DFT results

Sc<sub>2</sub>InGaN<sub>4</sub> in R-3m, rhombohedral, neutral vacancy on the scandium sublattice, 32 atoms per supercell, pure elements as reference
functional: GGA-PBEsol
formation enthalpy: 9.0 eV

orthorhombic MgSiN<sub>2</sub>, neutral vacancy on the silicon sublattice, 32 atoms per supercell, pure elements as reference
functional: DFT-LDA
remark: doubtful: it includes the strain energy of another functional's geometry
formation enthalpy: 12.5 eV

Sn<sub>2</sub>Si<sub>3</sub>Ge<sub>5</sub> in Cm, monoclinic, neutral antisite silicon on the tin sublattice (next to 4 Ge), 30 atoms per supercell, pure elements as reference
functional: PBE+D3(BJ)
remark: doubtful: it includes the strain energy of another functional's geometry
formation enthalpy: -0.2 eV

gray As, neutral lattice vacancy, 32 atoms per supercell, pure elements as reference
functional: WC
remark: doubtful: it includes the strain energy of another functional's geometry
formation enthalpy: 1.5 eV

In<sub>2</sub>MnFeO<sub>6</sub> in P-6m2, hexagonal, neutral oxygen interstitial, 30 atoms per supercell, pure elements as reference
functional: r²SCAN
remark: not the ground state; doubtful: it includes the strain energy of another functional's geometry
formation enthalpy: 0.3 eV

InGa<sub>3</sub>Al<sub>2</sub>Sb<sub>6</sub> in P3m1, trigonal, neutral vacancy on the antimony sublattice (site 5 of 6), 36 atoms per supercell, pure elements as reference
functional: GGA-PBEsol
remark: doubtful
formation enthalpy: 2.9 eV

Sn<sub>3</sub>Ge<sub>5</sub> in R3m, rhombohedral, neutral fluorine interstitial defect, 32-site supercell, μ_Ge at the Ge-rich limit
functional: GGA-PBEsol
formation enthalpy: -2.2 eV

Bi<sub>2</sub>O<sub>2</sub>S in I4/mmm, tetragonal, neutral antisite sulfur on the bismuth sublattice, 25 atoms per supercell, pure elements as reference
functional: MACE-MPA-0+D3(BJ) (machine-learned potential)
formation enthalpy: 2.3 eV

Ca<sub>2</sub>AuAgSb<sub>4</sub> in P-4m2, tetragonal, neutral vacancy on the gold sublattice, 32 atoms per supercell, pure elements as reference
functional: PW91
remark: doubtful: it includes the strain energy of another functional's geometry
formation enthalpy: 0.7 eV

CaS in R-3m, neutral Ca vacancy, under +1.2% of biaxial strain in the (111) plane, 32-atom cell, Ca-rich
functional: PET-OMat-S+D3(BJ) (machine-learned potential)
formation enthalpy: 7.5 eV

Ge<sub>11</sub>Si in P1, triclinic, neutral antisite silicon on the germanium sublattice (site 11 of 11), 24-site supercell, μ_Si at the Si-rich limit
functional: LAK
remark: doubtful: it includes the strain energy of another functional's geometry
formation enthalpy: 0.1 eV

In2Ga2AsSb3 in R3m, neutral As-on-In antisite (site 2 of 2), 32-atom cell, from the pure elements
functional: GGA-PBE
formation enthalpy: 1.0 eV

In2Ga3P3As2 in Cm, neutral P vacancy (next to 1 Ga and 3 In), 30-atom cell, from the pure elements
functional: MACE-MPA-0 (machine-learned potential)
formation enthalpy: 1.9 eV

In<sub>6</sub>PAs<sub>5</sub> in P1, triclinic, neutral vacancy on the arsenic sublattice (site 2 of 5), 24 atoms per supercell, pure elements as reference
functional: GGA-PBEsol
formation enthalpy: 2.3 eV

RuCuAl<sub>4</sub> in P4/mmm, tetragonal, neutral boron interstitial defect, 24 atoms per supercell, pure elements as reference
functional: TPSS
remark: doubtful: it includes the strain energy of another functional's geometry
formation enthalpy: 0.1 eV

cubic SrF<sub>2</sub>, neutral hydrogen interstitial defect, 24-site supercell, μ_F at the F-rich limit
functional: r²SCAN
formation enthalpy: 2.3 eV